DFT results

| Formula | Space group | Case | Functional | Remark | Result | experiment |
|---|---|---|---|---|---|---|
| BaSb2 | Pa-3 | - | PBE+D3 | - | calculated E_g 0.00 eV | - |
| Mn2O5Sb | P-1 | - | PBE+U | - | ΔE_f -1.74 eV/atom | - |
| Al3AsP2 | P3m1 | (0001) plane strained biaxially by +0.8% | DFT (PBE) | - | hole effective mass (harmonic mean over directions) 0.304 m_0; E(ε) − E(0) 1.436 meV per atom; mean in-plane stress (negative in compression) 1.351 GPa | - |
| HfS2 | - | 2D form, in the TiS2 lattice | HSEsol | - | EA 5.34 eV | - |
| CdHg2S2Te2Zn | P3m1 | (0001) plane strained biaxially by -1% | PET-OMat-S (machine-learned potential) | - | E(ε) − E(0) 1.398 meV per atom; mean in-plane stress (negative in compression) -0.751 GPa | - |
| HfSe8Ti2Zr | P422 | - | MACE-MPA-0 (machine-learned potential) | - | lowest optical-branch frequency at the BZ center (negative for an imaginary mode) -47.93 cm-1 | - |
| BaO6SrTi2 | Cm | - | DFT (PBE) | - | smallest separation between any titanium atom and another atom 1.852 angstrom | - |
| Sc2GaAl2Sb5 | Imm2 | - | SevenNet-0 (machine-learned potential) | - | ΔE_f -0.28 eV/atom | - |
| As2PbRu | R3m | - | DFT (PBE) | doubtful: it includes the strain energy of another functional's geometry | ΔE_f 0.23 eV/atom | - |
| CuO3Zn2 | P3m1 | - | DFT (r2SCAN) | - | net magnetic moment μ 0.17 μB per atom | - |
| NiPb2 | Pnnm | - | PET-OMat-S (machine-learned potential) | - | bulk modulus K 49 GPa | - |
| FePt | Pm-3m | - | DFT (r2SCAN) | not the ground state | DOS near E_F (about ±0.2 eV) 1.097 states/eV per atom; average Fermi velocity 3.755 10⁵ m/s; spin polarization near E_F -72.22 %; maximum local spin moment 3.287 Bohr magnetons | FePt (CuAuI type, P4/mmm): ordered moment 2.8 μB (for Fe, 300 K, ordered, moment parallel to c, neutron diffraction) |
| AlCu | P-6m2 | (0001) plane strained biaxially by +1.6% | EAM (force field) | doubtful: it relaxed to a cell whose proportions differ from the given one's by over 8% | E(ε) − E(0) 3.435 meV per atom; mean in-plane stress (negative in compression) 2.388 GPa | - |
| MoSSe | - | sheet, -1.5% uniaxial strain in its plane, at right angles to a shortest lattice vector | r2SCAN+rVV10 | - | calculated E_g (direct) 1.888 eV | - |
| Cr9Ag2CuO16 | P-4m2 | - | PBE+U | - | net magnetic moment μ 0.89 μB per atom | - |
| beta-tridymite O2Si | P6_3/mmc | (0001) plane strained biaxially by -1.2% | PBE0@PBE | - | calculated E_g 7.90 eV | unstrained O2Si (amorphous, fused silica): band gap 8.9 eV |
| ordered Si0.5Ge0.5 | R-3m | in the SiSn lattice | SCAN | doubtful | DOS near E_F (about ±0.2 eV) 0.013 states/eV per atom | - |
| Ag2Ga2SeTe3 | Fmm2 | - | PET-MAD-S 1.6 (machine-learned potential) | without LO-TO splitting | highest-frequency Γ mode without LO–TO splitting 259 cm-1 | - |
| Cs2PtCl3I3 | R3m | - | HSE06@PBE | - | calculated E_g (direct) 2.116 eV | - |
| NTi | - | (110) biaxial strain, ε_∥ = +1.5%, ε_⊥ = 0 | DFT (PBEsol) | - | DOS near E_F (about ±0.2 eV) 0.438 states/eV per atom; average Fermi velocity 6.850 10⁵ m/s | - |
| Au2MnSnS4 | I-42m | - | DFT (PBE) | - | DOS near E_F (about ±0.2 eV) 0.229 states/eV per atom; spin polarization near E_F 22.29 %; maximum local spin moment 3.930 Bohr magnetons | - |
| AgGeN | P6_3mc | - | DFT (PBEsol) | - | V/N 13.8 Å³/atom | - |
| RuSiV | F-43m | - | DFT (LDA) | - | elastic modulus C44 34.51 GPa | - |
| Ga2AlAs3 | P3m1 | -1% uniaxial strain along [11-20] | GW (G0W0 from PBE) | - | calculated E_g (direct) 1.170 eV | - |